DFT results

According to r2SCAN+rVV10, Ru(EtCp)2 adsorbed on bare monoclinic HfO2(001) (coverage 0.95 × 10¹⁴ cm⁻², molecular state) (remark: partly dissociated, with a bond stretched by over 18%; the surface is metastable, as it has a lower form; a bond of the surface opens) has a closest bonding distance of adsorbate C to surface Hf of 2.47 Å, a closest bonding distance of adsorbate Ru to surface O of 2.07 Å, a largest adsorption-induced change in Ru-C bond length of 1.671 Å, a largest Δd(C-C) on adsorption of -0.030 Å and a largest adsorption-induced change in C-H bond length of 0.012 Å.